First-principles data

| Crystal | Symmetry | System | Method | Result |
|---|---|---|---|---|
| ordered In$_{0.5}$Ga$_{0.5}$P | P3m1, No. 156 | cadmium incorporated on the gallium sublattice ($\mathrm{Cd_{Ga}}$) (site 3 of 3), x_Cd = 16.7% | PBE | length of lattice vector a 4.058 Å; lattice parameter c 20.21 Å; doped-site bond distance d$_{avg}$, averaged over the 4 nearest neighbours 2.579 Å; atomic volume change ΔΩ/Ω$_{0}$ 1.668 % |
| indium monosulfide | Pnnm, No. 58 | tin incorporated on the indium sublattice ($\mathrm{Sn_{In}}$), 1 out of 16 | r2SCAN | length of lattice vector a 4.587 Å; length of lattice vector b 10.82 Å; lattice parameter c 3.966 Å; doped-site bond distance d$_{avg}$, averaged over the 4 nearest neighbours 2.679 Å; atomic volume change ΔΩ/Ω$_{0}$ -0.958 % |